Simulation summary

Crystal & Space group & System & Method & Mean outward shift of the defect site's first shell of neighbours [Å] & Largest shift of a host atom [Å] \\
\hline
AsSb3Se3Te3 & Cm, monoclinic & neutral missing selenium atom (next to 3 As and 3 Sb), cell size N_atoms = 30 & PBE+D3(BJ) & -0.051 & 0.309 \\